Computed values

formula & space group & case & method & wavenumber of the lowest-lying optical phonon at the Brillouin zone centre (negative if imaginary) [1/cm] \\
\hline
PtAg$_{3}$ & Pm$\bar{3}$m & [001] axis strained by +2%, remaining dimensions unchanged & HSE06 & 104.3 \\
Ag2AuTlTiO4 & P-42m & - & PBEsol & -102.1 \\